Calculated properties

* kesterite Cu2ZnSnS4, substitutional Ge on the Zn site, 1 out of 4: vdW-DF-cx (remark: doubtful: it includes the strain energy of another functional's geometry) substitution energy 1.97 eV
* CaMgCu2P2 (P-3m1), (11-20) surface, 5.9 Å film: DFT (PBEsol) E_surf 1.20 J/m²
* Ca2MgO3 (Immm), (001) surface, 19.5 Å film: rMS-RPBEl electron affinity χ 0.92 eV
* Al1 Co5 Mo1 Ta1 (Amm2, No. 38), neutral interstitial H, 32-atom host supercell, chemical potentials taken from the elemental phases: BEEF-vdW (remark: doubtful: it includes the strain energy of another functional's geometry) defect formation enthalpy ΔH_f 0.62 eV